Simulation summary

Q: What does optB88-vdW//rev-vdW-DF2 give for the reaction MoCpCl2* → MoCl2* + (Cp)* on Mo(110) (remark: this method puts whole depositions too far uphill)?
A: The ΔE_rxn (species adsorbed separately) is -0.47 eV.

Task: estimate the scalar-relativistic Hartree-Fock result for an isolated Cu⁰–Ag⁰ atom pair (pair energy minus the sum of the isolated-atom energies, lowest state found) (remark: not checked against measurements).
Answer: interatomic potential at 0.7 Å 609.7 eV, interatomic potential at 0.8 Å 367.0 eV, interatomic potential at 0.9 Å 230.5 eV, interatomic potential at 1 Å 147.2 eV, interatomic potential at 1.1 Å 95.13 eV and interatomic potential at 1.2 Å 61.92 eV

Task: estimate the DFT-PBEsol result for 3-atom Cu cluster on H-passivated Si(111) with one H per surface Si atom (lowest-energy isomer identified, without surface reaction) (remark: the same calculation in r2SCAN+rVV10 missed its lab check; an atom lies within the surface; includes the cost of raising sunken adatoms to the surface; rests on an intact structure that is metastable against reacting with the surface).
Answer: cluster binding energy per atom vs. separated adatoms on the surface (positive = bound) -0.08 eV and energy required to detach a single atom from the cluster onto the bare surface as an isolated adatom 0.54 eV

Q: What does rev-vdW-DF2 give for CHCHCH* → C2H2* + CH* over the Si-terminated (011) facet of IrSi (b < a < c)?
A: The r‡(C–C), breaking bond is 2.01 Å, the rigid-slab imaginary frequency at the first-order saddle point, given as a positive number is 319 cm⁻¹, the q_Bader(ads) at the TS is -1.56 e and the ΔE_ZPE‡ for the forward reaction is -0.09 eV.

Task: estimate the TASK result for an O vacancy near the interface of amorphous Al2O3 on amorphous InGaZn4O7 (1.0 Å into the amorphous InGaZn4O7 from interface 1, at a site bonded to 1 Al + 2 Ga + 1 Zn) (remark: one site in one model; a metastable level in HSE06; the glass itself may hold the carrier; not converged with the cell's size; the same calculation in HSE06 missed its lab check).
Answer: E_t − E_v (+1/0), a-InGaZn4O7 1.42 eV

Q: What does r2SCAN+rVV10 give for a shorted capacitor of polar (Pca21) HfO2 (001) between Ti(0001) electrodes (8 cation planes thick, hcp Ti strained to fit the film, abrupt single-domain model, polarization counted from cubic fluorite) (remark: not checked against measurements)?
A: The fraction of the bulk out-of-plane polarization retained at the center of the film is 95 %.

Q: What does DFT-r2SCAN give for the Sn_Hf defect in monoclinic HfO2 (space group P21/c) (charge 0, atom: O with 1 Sn at 2.11 Å and 3 Hf at 2.18 to 2.28 Å, 2.1 Å from the defect)?
A: The ground-state Bader charge of O is -1.33 e and the defect-induced change in the Bader charge on oxygen is 0.02 e.

Task: estimate the HSE06 on r2SCAN geometries result for an O atom (neighbours Ga at 1.80 Å (which has 4 O), Ga at 1.81 Å (5 O), Ga at 1.89 Å (4 O); 2.72 Å from the defect) at an O vacancy (charge +1; the missing O was bonded to 3 Ga; nearest metals Ga at 1.7 Å, Ga at 1.9 Å, Ga at 2.4 Å, Ga at 3.3 Å and Ga at 3.6 Å) in amorphous Ga2O3 (remark: not checked against measurements; a learned potential made the glass; this form is never the stable one in HSE06).
Answer: ¹⁷O Fermi contact term -62.5 MHz, principal ¹⁷O HFCC (smallest in magnitude) -55.0 MHz, principal ¹⁷O hyperfine coupling constant of intermediate magnitude -55.1 MHz and largest-magnitude principal value of the ¹⁷O hyperfine tensor -77.2 MHz

Q: What does r2SCAN+rVV10 give for one Cr atom on free-standing monolayer 1H-MoS2 with Re in place of one Mo (remark: this method missed its lab check)?
A: The binding strength at the deepest site, measured from the isolated atom (positive if bound) is 1.44 eV, the energy at the most stable site relative to bulk Cr is 2.31 eV and the energy of the lowest-energy site referenced to the adatom on the pristine sheet is -0.07 eV.

Q: What does r2SCAN+rVV10 give for cation-anion co-doped Hf0.5Zr0.5O2 (Y on 6.25% of metal sites, F on 3.12% of anion sites) in the antipolar orthorhombic Pbca phase (unstressed, disorder represented by a single Hf15Zr15Y2O62F2 quasirandom cell)?
A: The Y effective coordination number is 7.0, the average bond length l_av of Y is 2.251 Å, the Hf effective coordination number is 6.9, the average bond length l_av of Hf is 2.135 Å, the Zr effective coordination number is 6.8 and the average bond length l_av of Zr is 2.150 Å.

Q: What does r2SCAN+rVV10 give for germanium-doped wurtzite AlN (18.8% of the cation sites) with 6.25% compensating cation vacancies (zero stress, single Al36Ge9N48 SQS, lowest-energy unconstrained switching path found, 48 f.u. reversed) (remark: not checked against measurements)?
A: The polarization switching barrier is 71.7 meV per formula unit.

Q: What does transition-state theory on r2SCAN+rVV10 give for the reaction Si-O + H2O → Si-OH + H-O of one molecule with one Si-O bond in SiOₓ (amorphous, x = 1.75, cell formula Si40O70) (site selected as typical, Si–O distance 1.62 Å, first shell of 4 O for the attacked Si and 2 Si for the leaving O, Si–O–Si = 127°) (remark: not checked against measurements; the glass is a bond-switching model; no tunnelling or back reaction)?
A: The common logarithm of the preexponential factor A in s⁻¹ (T = 25 °C, zero-point contribution included) is 12.4, the log10 of the first-order rate constant in s⁻¹ at 400 °C for a molecule adjacent to the bond is -1.1, the log10 of the rate in s⁻¹, normalized per bond, at the equilibrium gas loading for 1 bar and 400 °C is -4.5, the common logarithm of the preexponential factor A in s⁻¹ (T = 400 °C, zero-point contribution included) is 11.5, the log10 of the first-order rate constant in s⁻¹ at 900 °C for a molecule adjacent to the bond is 3.9 and the log10 of the rate in s⁻¹, normalized per bond, at the equilibrium gas loading for 1 bar and 900 °C is -0.4.

Task: estimate the B2GP-PLYP-D3(BJ)//ωB97X-D3(BJ) result for the gas-phase dissociative electron attachment e⁻ + SnH3(iPr) → SnH2(iPr) + H⁻ (remark: not checked against measurements).
Answer: minimum energy thermochemically required for the reaction at 0 K 2.62 eV

Task: estimate the HSE06 on r2SCAN geometries result for a Ga atom (bonded to 4 O at 1.81 to 1.89 Å) in amorphous gallium zinc oxide with an atomic Ga:Zn ratio of 2:1 (defect-free quenched configuration #2) (remark: such values missed their lab check; a learned potential made the glass).
Answer: ⁷¹Ga quadrupole coupling C_Q (eQV_zz/h) 16.1 MHz

Task: estimate the r2SCAN ΔSCF on r2SCAN+rVV10 geometries result for a C atom (in C9H17N2Zr; bonded to 3 H and N; one of 4 alike) of the adsorbed product of the step N-H* + ZrCp(NMe2)3 → N-Zr(C5H5)(NMe2)2* + HNMe2 on β-Si3N4(0001) with 6.0 NH2 and 6.0 NH per nm² (coverage 0.67 per nm²) (remark: not checked against measurements; the product may have lower forms).
Answer: C 1s CLS w.r.t. C coordinated to 3 H and 1 N in the free CpZr(NMe2)3 molecule -1.12 eV, initial-state part of the C 1s shift (relative to C bonded to 3 H and N in gaseous ZrCp(NMe2)3) -0.23 eV and final-state (screening) part of the C 1s shift (relative to C bonded to 3 H and N in gaseous ZrCp(NMe2)3) -0.89 eV

Q: What does PBEsol + Boltzmann transport with a constant mean free path give for HfRuGe (space group P-62m) (r2SCAN-optimized geometry) (remark: the same calculation in r2SCAN missed its lab check; a component's sign depends on the scattering that is assumed; so anisotropic that a polycrystal's value can lie far from the mean)?
A: The normal Hall coefficient at 295 K (low field along a, negative for n-type conduction) is -3.01 ×10⁻¹⁰ m³/C, the normal Hall coefficient at 295 K in a weak magnetic field parallel to c (negative for n-type conduction) is -19.1 ×10⁻¹⁰ m³/C and the ordinary R_H at 295 K (low-field limit, directional average, negative if electron-like) is -8.38 ×10⁻¹⁰ m³/C.

Task: estimate the ωB97X-D3(BJ) result for the Rh(CH2CHCH2)(CO)2 + HI → RhI(CO)2 + CH3CHCH2 TS (protolysis, gas phase) (step 2 of 2 on the singlet surface).
Answer: r(H–C) for the bond made in the reaction 1.65 Å and Mayer bond index of the H-C bond that the reaction creates 0.29

Q: What does r2SCAN on HSE06 geometries give for the Fe_Sn defect in rutile SnO2 (charge -1, spin 5/2, about D2h symmetry, nucleus: O with 2 Sn at 2.04 Å and 1 Fe at 2.05 Å, 2.05 Å from the atom with the most spin, mean of 2 alike)?
A: The ¹⁷O quadrupole coupling constant is 5.81 MHz and the atomic spin population (Voronoi partitioning) is 0.096 electrons.

Task: estimate the ωB97M-V//ωB97X-D3(BJ) result for the gas-phase electron-impact dissociative ionization e + SeOCl2 → SeCl2⁺ + O + 2e (remark: not checked against measurements).
Answer: minimum energy thermochemically required for the reaction at 0 K 12.78 eV

Q: What does DFT-r2SCAN give for an O atom (bonded to 1 In, 1 Ga and 1 Zn; 3.24 Å from the defect) at interstitial H (charge -1; as H on metal; nearest metals Ga at 1.6 Å, Zn at 3.0 Å, In at 3.0 Å, Zn at 3.1 Å and Ga at 3.2 Å) in amorphous InGaZnO4 generated with a cooling rate of 270 K/ps (remark: such values missed their lab check; a learned potential made the glass; usually not the lowest form at this charge; includes a lasting rearrangement of the glass)?
A: The ¹⁷O QCC (C_Q) is 4.89 MHz and the asymmetry parameter of the nuclear quadrupole interaction is 0.44.

Task: estimate the ωB97M-V//ωB97X-D3(BJ) result for gaseous IrOF⁻ (anion of: fluorooxoiridium).
Answer: ground-state spin multiplicity (2S + 1) 2

Task: estimate the transition-state theory on r2SCAN+rVV10 result for Mo(C6H6)2 adsorbed on a full inhibitor layer of (dimethylamino)trimethylsilane (bound by SiMe3(NMe2) + H* → SiC3H9* + C2H7N; 2.7 per nm²) on amorphous Al2O3 film surface with an areal OH density of 7.2/nm² (lateral cell area 1.11 nm², under 10 Pa of gas) (remark: not checked against measurements; a structure isn't fully relaxed; one patch of a glass that a learned potential made; the slab has a lower form; with estimated vibrations).
Answer: log10 of the equilibrium fractional coverage by the intact molecule at 250 °C, ignoring reactions -7.3

Q: What does HSE06 + transition-state theory with a kT/h prefactor give for near-interface regular oxygen atom, a-HfO2 on a-InGa3Zn2O8 (2.6 Å into the amorphous InGa3Zn2O8 from interface 2, total charge +1, reaction: O-H → H on another O, sought towards the channel's middle) (remark: one path at one site in one model; not checked against measurements)?
A: The log10 of the ZPE-corrected forward rate constant in s⁻¹ at 125 °C is 7.2 and the log10 of the ZPE-corrected forward rate constant in s⁻¹ at 400 °C is 9.8.

Q: What does CCSD(T)//ωB97X-D3(BJ) give for gaseous C2F3 (name: trifluorovinyl radical)?
A: The EA (adiabatic) is 2.38 eV.

Q: What does r2SCAN+rVV10//rev-vdW-DF2 give for the reaction CH3NC(CH3)NCH* → CH3CNCH3* + HCN* on Ru(10-11) (remark: not checked against measurements)?
A: The ΔE_rxn (species adsorbed separately) is -0.55 eV.

Task: estimate the optB88-vdW//rev-vdW-DF2 result for Al(N(CH3)2)(Me-amd) adsorbed on Al/Ni-terminated NiAl(110) (Me-amd: N,N'-dimethylacetamidinate) (remark: the same calculation in rev-vdW-DF2 missed its lab check).
Answer: energy of formation from Al(s), CH4(g), NH3(g) and H2(g) 2.51 eV

Task: estimate the HSE06 on r2SCAN geometries result for an In atom (bonded to 5 O; 3.51 Å from the defect) at interstitial H (charge -1; as H on metal; nearest metals Zn at 1.7 Å, Zn at 1.8 Å, In at 2.2 Å, Zn at 3.3 Å and Zn at 3.3 Å) in amorphous indium zinc oxide with an atomic In:Zn ratio of 1:1 (remark: such values missed their lab check, which had only other elements; a learned potential made the glass; usually not the lowest form at this charge; includes a lasting rearrangement of the glass).
Answer: C_Q(¹¹⁵In) 145 MHz

Task: estimate the r2SCAN-D4//ωB97X-D3(BJ) result for the gas-phase dissociation SiMe3Cl → SiMe2Cl + CH3 (remark: not checked against measurements).
Answer: 0 K bond dissociation energy 3.64 eV

Q: What does PBEsol ΔSCF on HSE06 geometries give for an added O atom (bonded to 2 Si at 1.60 to 1.66 Å with an angle of 130°; 4.1 Å into the amorphous SiO2 from the interface) at interstitial O (charge -2; 4.1 Å into the amorphous SiO2 from the interface) in a stack of o-HfO2(100) on a-SiO2 (remark: atoms' shifts narrowly missed their lab check; one small model of the interface; atoms move off their sites; includes this model's interface dipole; not converged with the cell's size)?
A: The core-level O 1s binding-energy shift (relative to the mean line inside the orthorhombic HfO2 without the defect) is 0.14 eV and the initial-state part of the O 1s shift (relative to the mean line inside the orthorhombic HfO2 without the defect) is -1.42 eV.

Q: What does r2SCAN+rVV10 give for non-polar orthorhombic (Pbcn) Hf0.75Zr0.25O2 with uncompensated vacancies on 3.12% of the O sites (stress-free, one quasi-random Hf24Zr8O62 cell) (remark: not checked against measurements)?
A: The energy difference from the polar Pca2_1 phase, E − E(Pca2_1) is 104.5 meV per formula unit.

Q: What does vdW-DF2 give for PMe3 adsorbed on bare Cu(111) (molecular adsorption, coverage 1.14 nm⁻²)?
A: The shortest bond length between an P atom of the adsorbate and an Cu atom of the surface is 2.35 Å.

Task: estimate the r2SCAN on r2SCAN+rVV10 geometries result for the reaction Si-O + HCl → Si-Cl + H-O of one molecule with one Si-O bond in organosilicate glass (SiCOH) with CH3/Si = 2/3 (Si27C18O45H54 model) (min. found across such bonds) (remark: barely checked against measurements; the glass is a bond-switching model; probably about 0.2 eV too low, to judge by coupled cluster on molecules).
Answer: transition-state energy relative to the gas-phase molecule and pristine glass 0.98 eV